First-principles data

interstitial Mo in amorphous ZrSiO4, defect charge +4, E_F at mid-gap, mean over cells (lowest-energy site in each); r2SCAN meta-GGA (remark: not checked against measurements; a learned potential made the glass); dissolution energy relative to bulk Mo: 1.44 eV; solution energy with a gas-phase Mo atom as reference: -4.17 eV
CuInP2S6-type monolayer of CuAlP2S6, without the polar distortion, lattice held at that of the polar form; DFT-LDA (remark: not checked against measurements); energy relative to the polar phase: 121.73 meV per 10-atom cell
interstitial H in the SiO2/Si(110) interface region, on the a-SiO2 side, 4.4 Å from interface 1, bonds: 1 O at charge +1, 1 Si at charge -1; r2SCAN meta-GGA (remark: one site in one model; one charge is only metastable; its rebonding leaves an atom further out short of a bond; the same calculation in HSE06 missed its lab check); E_t − E_v (0/-1), Si: -0.73 eV
clean W(110), surface W atom (bonded to 10 W, and to C of the adsorbate; level with the adsorbate-free surface's top heavy atom) beside the adsorbed product of the step GaMe3 → GaMe2* + Me*, surface coverage 0.88 nm⁻²; PBEsol ΔSCF on r²SCAN+rVV10 geometries (remark: its lab check passed, but had no case like this; the product may have lower forms); W 4f7/2 core-level binding energy relative to E_F (calibrated against one experimental peak): 31.20 eV; ΔBE(W 4f7/2) vs. the substrate peak: -0.19 eV
Ta at the Σ13 (510)[001] symmetric tilt grain boundary in fcc Cu, substituting for Cu 2.2 Å from the boundary plane, one solute atom per 0.98 nm²; r2SCAN meta-GGA (remark: this method missed its lab check); energy change on moving the solute from a substitutional site in bulk Cu to the segregation site: -0.31 eV
α-cristobalite SiO2(101) slab bearing 4.9 single silanols (≡Si-OH) per square nanometer of surface, band of the bend of OH bonded to Sn (the lower in wavenumber of 2 such; 2 modes per cell) at the reacting site before the step Sn-O-H* + HfCl4 → Sn-O-HfCl3* + HCl (earlier: SnCl4 binds at O-H and loses Cl as HCl, then H2O replaces the grafted group's Cl with OH, releasing HCl (three times)), simulation cell of 1.6 nm²; rev-vdW-DF2 (remark: such values missed their lab check in r2SCAN+rVV10); intensity-weighted band centre (harmonic): 869 cm⁻¹
MoCl5 on clean AlN(10-10), non-dissociative adsorption, θ = 1.08 nm⁻²; r²SCAN+rVV10 (remark: partly dissociated, with a bond stretched by over 18%; at best metastable, as a reacted form is lower in r2SCAN+rVV10); deformation energy of the surface: 2.15 eV; adsorbate strain energy (distortion/interaction analysis): 4.75 eV; E_int between the deformed adsorbate and surface: -12.96 eV; E_ads,nl (nonlocal dispersion part of the adsorption energy): -0.68 eV; ΔZPVE upon adsorption: 0.04 eV; highest-frequency harmonic mode of the adsorbate: 474 cm⁻¹
gas-phase ion-pair formation e⁻ + Mn(OH)(hfac) → Mn(OH)⁺ + hfac⁻ + e⁻, hfac: hexafluoroacetylacetonato; B2GP-PLYP-D3(BJ)//ωB97X-D3(BJ) (remark: not checked against measurements); reaction threshold energy from thermochemistry at 0 K: 8.17 eV
(010)-oriented 180° domain boundary in polar orthorhombic Hf0.944La0.028Ta0.028O2, space group Pca2_1, wall without reversal of the tetragonal pattern, polar layer facing polar layer, one random supercell of 216 sites; r²SCAN on r²SCAN+rVV10 geometries (remark: not checked against measurements; a layer may have turned towards the monoclinic phase); E_DW: 384 mJ/m²
monoclinic hafnia, F–Ti defect pair (F_{i}–Ti_{Hf}), charge -1, atom: F with 3 Hf at 2.18 to 2.35 Å and 6 O at 2.26 to 2.59 Å, part of the defect; r²SCAN ΔSCF (remark: such values missed their lab check, which had only other elements); F 1s BE shift referenced to the fluorine-on-oxygen defect with charge +1: -2.05 eV; initial-state contribution to the F 1s core-level shift relative to substitutional F on the O site in charge state +1: -1.86 eV; final-state contribution to the F 1s core-level shift relative to F on the O site in charge state +1: -0.19 eV
monoclinic P21/c ZrO2 with 6.25% cation-site Lu doping and 1.56% of O sites vacant for charge compensation, -2% biaxial strain relative to the polar phase's (001) plane, lowest-energy orientation for this phase, one Zr30Lu2O63 SQS cell; DFT (PBEsol) (remark: not checked against measurements); energy relative to the polar orthorhombic Pca2_1 film: -34.0 meV per formula unit
amorphous In-Ga mixed oxide with a molar In-to-Ga ratio of 2:1, In atom (bonded to 6 O and 1 H; to 6 O without the defect; 2.13 Å from the defect) at interstitial H (charge -1; as H on metal; nearest metals In at 1.8 Å, In at 2.0 Å, In at 2.1 Å, Ga at 3.2 Å and In at 3.5 Å); r2SCAN meta-GGA (remark: not checked against measurements; a learned potential made the glass; usually not the lowest form at this charge; without the cell's charged background, about 0.2 eV higher per unit of positive charge; with the core hole its sign may differ); initial-state In 1s binding energy relative to the average for indium in the defect-free film: 0.25 eV; initial-state In 1s core-level shift (CLS) from the same atom's binding energy in the pristine structure: 0.30 eV
monoclinic ZrO2 in P21/c, Zn on Zr's site, net spin 1 μB at charge -1 and 0 μB at charge -2; HSE06 hybrid DFT (remark: one charge is never the lowest (negative U); such values missed their lab check); accepting-mode phonon energy ħΩ for charge state -1, along the -1/-2 configuration coordinate: 31 meV; lattice relaxation energy in charge state -2, starting from the relaxed structure of charge state -1: 1.47 eV; Huang–Rhys factor on the q = -2 potential energy surface, starting from the q = -1 structure: 38; accepting-mode phonon energy ħΩ for charge state -2, along the -1/-2 configuration coordinate: 34 meV; 0 K emission peak width (FWHM) for capture of a CBM electron by the -1 charge state: 0.61 eV
silicon-I, Zn–Bi defect pair (Zn_{Si}–Bi_{Si}), charge 0, spin 1/2, about Cs symmetry, nucleus: Si with 4 Si at 2.36 Å, 3.75 Å from the atom with the most spin, mean of 2 alike; r²SCAN on HSE06 geometries (remark: probably depends on the cell's size); net spin within the atom's Voronoi cell: 0.026 electrons
a-In–Ga–Zn–O with cation ratio In:Ga:Zn = 3:2:1, O atom (bonded to 2 In and 2 Ga; 2.93 Å from the defect) at interstitial H (charge -1; as a hydroxyl; nearest metals Ga at 2.4 Å, In at 2.7 Å, Ga at 2.8 Å, Ga at 3.0 Å and Ga at 3.0 Å); HSE06 on r²SCAN geometries (remark: such values missed their lab check; a learned potential made the glass; metals trap two of the electrons, and in HSE06 such forms are almost never as stable as charge +1); ¹⁷O quadrupolar coupling constant C_Q: 2.84 MHz
bare w-ZnO(10-10), ordered monolayer of the alcohol C18H38O (R-OH → RO* + H*, R = octadecyl, H* on a surface anion), 3.98 molecules per square nanometre, with 2 in the computational cell; optB88-vdW on rev-vdW-DF2 geometries (remark: not checked against measurements; protons moved, so the layer isn't quite the equation's product); energy of reaction per attached molecule starting from the unfunctionalised substrate and the gas (negative if downhill): -3.51 eV
wurtzite GaN in P63mc, As on N's site next to Zn on Ga's site, charge -1, atom: Ga with 3 N at 1.94 to 1.95 Å and 1 As at 2.24 Å, 2.2 Å from the defect; HSE06 ΔSCF on r²SCAN geometries (remark: such values missed their lab check, which had only other elements); ΔE_B(Ga 2p) relative to the perfect crystal: -0.60 eV
HfSiO4 in I41/amd, Al on Si's site next to F on O's site, charge -1, spin 1/2, about Cs symmetry, nucleus: Si with 4 O at 1.60 to 1.63 Å, 3.6 Å from the atom with the most spin; HSE06 hybrid DFT (remark: this charge is never the stable one; the isotropic part lacks core polarization); smallest-magnitude principal value of the ²⁹Si hyperfine tensor: 0.13 MHz; intermediate-magnitude principal value of the ²⁹Si hyperfine tensor: 0.91 MHz; ²⁹Si principal hyperfine coupling constant of largest magnitude: -2.76 MHz
pristine (101) facet of anatase TiO2, C atom (bonded to 3 H and C) of intact adsorbed EtOH, surface coverage 0.86 nm⁻²; PBEsol ΔSCF on r²SCAN+rVV10 geometries; C 1s BE (vs. E_vac of the adsorbate-free surface, one-point calibration to experiment): 290.37 eV
reaction ZrCp2Cl2* + H* → ZrCpCl2* + CpH* on Al-terminated D023-ZrAl3(110); harmonic transition-state theory on rev-vdW-DF2 (remark: this method missed its lab check on barriers; a lower path, on which other bonds change too, may exist; only an estimate, as no saddle converged); log10 of the forward rate constant in s⁻¹ at 200 °C, per site at unit coverages: -2.9; log10 of the forward rate constant in s⁻¹ at 300 °C, per site at unit coverages: -0.2; log10 of the forward rate constant in s⁻¹ at 400 °C, per site at unit coverages: 1.8; log10 of the backward rate constant in site⁻¹ s⁻¹ at 300 °C and unit coverages: -2.3
bare Ta(110), ordered monolayer of the carboxylic acid C12H24O3 (R-COOH → RCOO* + ½ H2, R = 11-hydroxyundecyl), 3.72 molecules per nm², 2 per cell; optB88-vdW on rev-vdW-DF2 geometries (remark: this kind of calculation missed its lab check; such changes were mostly too negative; noisy by about 0.05 eV; a carboxylate has bent over, and binds through its carbon too); ΔΦ: -1.01 eV
SnO2 glass, one Kr atom, at one supercell's bottleneck, with a closest Kr–O contact of 2.51 Å and its centre 1.55 Å from the nearest atom of the empty host; transition-state theory on r²SCAN+rVV10 (remark: not checked against measurements; a learned potential made the glass; bonds of the glass change; what the saddle joins is unconfirmed; one of the path's saddles is unconfirmed, so the barrier may be too low; a lower path may be missing; the top is approximate, as no saddle converged; uncertain by an order of magnitude or more; a real film may be far more permeable); log10 of that cell's dilute-gas permeability in mol/(m s Pa) at 25 °C: -126.7; log10 of that cell's dilute-gas permeability in mol/(m s Pa) at 200 °C: -85.3; log10 of that cell's dilute-gas permeability in mol/(m s Pa) at 400 °C: -64.3
Ni at the Σ5 (210)[001] symmetric tilt grain boundary in fcc Al, substituting on the most compressed Al site, one solute atom per 0.89 nm²; r2SCAN meta-GGA (remark: this method missed its lab check; may depend on the cell's size); energy change on moving the solute from a substitutional site in bulk Al to the segregation site: -0.01 eV
SiH3Cl* → SiH3* + Cl* on Si-terminated TaSi2(10-12) with 9.2 Cl nm⁻² preadsorbed, A = 1.53 nm²; rev-vdW-DF2 (remark: this method missed its lab check on clean surfaces' barriers; the layer has a lower arrangement that the search missed; the barrier may be too high, as the path starts above the reactants' lowest state; the surface itself rearranges; counts from the reactant's rearranged layer; the top may be too high, as its layer is in a higher form than the reactant's; may include a further rebuilding of the surface; the layer is metastable; it binds differently on the clean surface); transition-state energy relative to that on the clean surface, both referenced to the gas phase: 3.30 eV
O vacancy with added H and F near the interface of amorphous SiO2 on amorphous InGaZnO4, a-InGaZnO4 side of interface 1, d = 2.2 Å; HISS (remark: one site in one model; a lower structure may be missing; not checked against measurements); passivation reaction energy (exothermic negative), chemical potentials from H2 and F2 molecules, Fermi level at midgap of amorphous InGaZnO4: -5.20 eV; passivation reaction energy (negative if exothermic) from HF, Fermi level at mid-gap of amorphous InGaZnO4: -2.16 eV
otherwise H-covered 3C-SiC(001)-2×1, reaction SiH2(g) → SiH2* (addition to dangling bonds; one Si atom bonds to the bare site) at a bare Si atom, a neighbouring Si bears H, 1.52 nm² cell; rev-vdW-DF2//r²SCAN+rVV10 (remark: not checked against measurements; a structure isn't fully relaxed); overall reaction energy, from the separated reactants to the product: -2.45 eV
amorphous Ga-Zn mixed oxide with a molar Ga-to-Zn ratio of 1:5, O atom (bonded to 2 Ga and 2 Zn; to 2 Ga and 1 Zn without the defect; 3.85 Å from the defect) at an O vacancy with one H 2.3 Å away (charge -1; as H on metal; the missing O was bonded to 2 Ga and 1 Zn; the metals nearest to the vacant site are Ga at 1.6 Å, Ga at 1.8 Å, Zn at 2.5 Å, Zn at 2.9 Å and Zn at 3.3 Å); r2SCAN meta-GGA (remark: such values missed their lab check; a learned potential made the glass; metals trap two of the electrons, and in HSE06 such forms are almost never as stable as charge +1; the sign means little, as η is near 1); ¹⁷O quadrupolar coupling constant C_Q: -4.56 MHz; quadrupolar asymmetry parameter η_Q: 1
gas-phase dissociative ionization e⁻ + YCl3(thf) → YCl2(thf)⁺ + Cl + 2 e⁻, thf: tetrahydrofuran; PBE0-D3(BJ)//ωB97X-D3(BJ) (remark: not checked against measurements); reaction threshold energy from thermochemistry at 0 K: 10.85 eV
amorphous In-Zn mixed oxide with a molar In-to-Zn ratio of 5:1, O atom (bonded to 2 In and 1 Zn; 3.86 Å from the defect) at an O vacancy (charge +2; the missing O was bonded to 3 In; nearest metals In at 1.9 Å, In at 2.0 Å, In at 2.2 Å, In at 3.7 Å and In at 3.9 Å); r2SCAN meta-GGA (remark: such values missed their lab check; a learned potential made the glass); ¹⁷O quadrupolar coupling constant C_Q: 4.66 MHz; quadrupolar asymmetry parameter η_Q: 0.26
c-boron nitride, Co-on-B substitution (Co_{B}), charge -1, spin 3/2, about Td symmetry, nucleus: B with 4 N at 1.56 to 1.57 Å, 3.61 Å from the atom with the most spin, mean of 6 alike; r²SCAN on HSE06 geometries (remark: in a test radical the isotropic part was over 25% off the all-electron value); isotropic ¹¹B hyperfine coupling constant: -0.14 MHz; ¹¹B anisotropic hyperfine constant b (A∥ = a + 2b): 0.51 MHz
elementary step CH3CH2I* → CH3CHI* + H* over Ru(0001) in the presence of 1.3 adsorbed PhEt molecules per nm², 1.59 nm² cell, PhEt: ethylbenzene; RPBE//rev-vdW-DF2 (remark: not checked against measurements; an adsorbed state may be short-lived); ΔE_r (each adsorbed species calculated separately): 1.58 eV
C2H5 on the (100) surface of rhodium; rev-vdW-DF2; Bader charge on the adsorbate (net): -0.12 e; work function change upon adsorption at one adsorbate per 1.16 nm²: -0.40 eV; harmonic ν_max of the adsorbate: 2998 cm⁻¹